## kukharenkoite-(La) (Ba2C3FLaO9), (013)-oriented surface, terminated by F over 4 O, from the bulk band edges
r²SCAN results
ionization energy: 6.28 eV

## In2STe2 (Imm2), (010)-oriented surface, terminated by InTe over S, from the bulk band edges
r2SCAN+rVV10 results
ionization energy: 6.04 eV

## NbN (niobium(III) nitride) (I41md), (001)-oriented surface, terminated by N over Nb, from the bulk band edges
HSE results
ionization energy: 5.56 eV

## MnSe4Zn3 (I-42m), (001)-oriented surface, terminated by a half-occupied layer of Zn over 2 Se, from the bulk band edges
r²SCAN results
ionization energy: 5.57 eV

## CoCr4NiS8 (F-43m), (100)-oriented surface, terminated by Ni over Cr2S4, from the bulk band edges
HSE results
ionization energy: 6.15 eV

## CuIn2PSe2 (I-4m2), (001)-oriented surface, terminated by a half-occupied layer of Cu over Se, from the bulk band edges
HSE results
ionization energy: 5.44 eV

## Cu3PS2Se2 (Pmn21), (100)-oriented surface, terminated by CuPSe2 over S, from the bulk band edges
r²SCAN results
ionization energy: 5.59 eV

## Ba2O13Ti6 (C2/m), (001)-oriented surface, terminated by Ba (out of BaTi) over O, from the bulk band edges
r2SCAN+U results
ionization energy: 2.25 eV

## BaCu2O4Sr (Amm2), (001)-oriented surface, terminated by O over Ba, from the bulk band edges
HSE results
ionization energy: 3.39 eV

## Ba2H6Mg (P-3m1), (01-11)-oriented surface, terminated by 2 H over H, from the bulk band edges
HSE results
ionization energy: 5.37 eV

## rhombohedral K2O3Sn2, (01-12)-oriented surface, terminated by K2O over Sn2O2, from the bulk band edges
HSE results
ionization energy: 2.22 eV

## AgBS2 (I-42d), (102)-oriented surface, terminated by S over Ag2B2S2, from the bulk band edges
HSE results
ionization energy: 6.26 eV

## LaOS (Cmce), (110)-oriented surface, terminated by La over S, from the bulk band edges
r²SCAN results
ionization energy: 3.36 eV

## Ba3Ga4O9 (P-1), (010)-oriented surface, terminated by Ba over O, from the bulk band edges
HSE results
ionization energy: 5.20 eV

## O4TiW (P2/m), (001)-oriented surface, terminated by O over Ti, O, O and W, from the bulk band edges
r2SCAN+U results
ionization energy: 6.03 eV

## C10H8N6Se2Zn (Cmce), (130)-oriented surface, terminated by H over HSe, C2H (out of C4H2N), N, C, C2HN (out of C4H2N), H, N, Zn, N and HSe, from the bulk band edges
r2SCAN+rVV10 results
ionization energy: 6.14 eV